First-principles data

When a sheet of WSSe (two layers, turned 180°, Se over S) is calculated with DFT (LDA) (remark: doubtful), the electron affinity is 4.80 eV. We ran PBEsol+D3(BJ) on a sheet of Sb2SSeTe (remark: doubtful) and found that its electron affinity is 4.84 eV. When a sheet of Sb2Se2Te (two layers, turned 180°, Se over Te) is calculated with SCAN, the electron affinity is 4.73 eV. When a two-dimensional (2D) nanosheet of PtSSe is calculated with PBE+D3(BJ) (remark: doubtful), the electron affinity is 4.10 eV. When a two-dimensional (2D) nanosheet of PtS2 (bilayer, 0° twist, S atop Pt) is calculated with PBE+D3(BJ), the electron affinity is 4.67 eV. We ran PBE+D3(BJ) on a two-dimensional (2D) nanosheet of MoSTe (bilayer, one layer rotated by 180°, S directly above Mo) (remark: doubtful) and found that its electron affinity is 3.29 eV. When a two-dimensional (2D) nanosheet of InGaS2 (bilayer, 0° twist, S at the hollow site) is calculated with r2SCAN+D4 (remark: doubtful), the electron affinity is 4.08 eV. We ran DFT-HSE06 on a two-dimensional (2D) nanosheet of ScSbSe2Te (bilayer, 0° twist, Te atop Se) (remark: doubtful) and found that its electron affinity is 3.80 eV. When a two-dimensional (2D) nanosheet of WS2 is calculated with DFT (LDA), the electron affinity is 4.03 eV. We ran PBE+D3(BJ) on a sheet of MoSe2 (two layers, parallel, Se over Se) and found that its electron affinity is 3.89 eV. When a two-dimensional (2D) nanosheet of WSTe (bilayer, 0° twist, S atop Te) is calculated with optB86b-vdW (remark: doubtful), the electron affinity is 3.25 eV. We ran PBE+D3 on a two-dimensional (2D) nanosheet of InSe (double layer, 180° relative rotation, Se facing a hollow of the other layer) and found that its electron affinity is 4.68 eV.